Simulation summary

bare Ru(0001), reaction RuCp2 → C10H9Ru* + H* (by C-H scission; RuCp2 = bis(cyclopentadienyl)ruthenium) at a full inhibitor layer of 3-hexyne (bound by hexyne → C6H9* + ½ H2; 3.2 per nm²), 1.57 nm² cell
functional: r2SCAN+rVV10
remark: not checked against measurements; the inhibitors move aside, over an unknown barrier
E(adsorbed products) − E(separated reactants): 1.37 eV

dissociation of adsorbed BHOC(CH$_{3}$)(CHC(CH$_{3}$)(O)) into acac* and BH* on Mo(110), acac: acetylacetonate
functional: optB88-vdW//rev-vdW-DF2
remark: not checked against measurements
reaction energy at infinite separation of the adsorbed species: -0.21 eV